rev-vdW-DF2//r2SCAN+rVV10 predicts that the reaction O-H* + ZrCp(NMe2)3 → O-Zr(NMe2)3* + CpH (ZrCp(NMe2)3 = (cyclopentadienyl)tris(dimethylamido)zirconium) on amorphous SiO2 surface bearing 4.1 OH groups per nm² (supercell area of 1.45 nm²) (remark: r2SCAN+rVV10 missed its lab check on barriers; a lower path may exist; one patch of a glass that a learned potential made; the saddle may be that of another motion; the slab has a lower form) has an activation barrier (from the adsorbed state) of 1.41 eV and a transition-state energy (relative to the separated reactants) of 0.19 eV.